crystal  symmetry  system  theory  result
hexagonal ZrWC2  P-6m2  -  SCAN  mean density of states in a window of roughly ±0.4 eV centred on E_F 0.515 states/eV per atom
monoclinic Ru4Co2Cu2Al7  Cm  Mo on the Ru site (next to 7 Al, 2 Co, 2 Cu and 3 Ru), x_Mo = 25%  DFT-r2SCAN  mean density of states in a window of roughly ±0.4 eV centred on E_F 0.461 states/eV per atom; spin polarization around the Fermi energy -16.80 %; total magnetic moment per cell 4.237 μB; largest atomic spin magnetic moment 2.060 μB
rhombohedral ordered Hf0.2Ti0.8N  R-3m  C on the N site (site 3 of 3), x_C = 6.67%  DFT-PBEsol  mean density of states in a window of roughly ±0.4 eV centred on E_F 0.381 states/eV per atom
rhombohedral RhPt  R-3m  -  DFT-PBE  mean density of states in a window of roughly ±0.4 eV centred on E_F 1.663 states/eV per atom